Calculated properties

Task: estimate the r²SCAN result for Ni2In3 (P-3m1) (+2% biaxial strain in the (11-20) plane).
Answer: DOS within ~0.2 eV of EF 0.313 states/eV per atom and average in-plane normal stress (+ tensile, − compressive) 3.529 GPa

Task: estimate the WC result for Ti3Rh (Fm-3m) (remark: not the ground state).
Answer: DOS within ~0.2 eV of EF 1.486 states/eV per atom, ⟨vF⟩ 2.484 10⁵ m/s, spin polarization P close to the Fermi level -18.92 % and maximum site-projected spin moment 1.120 μB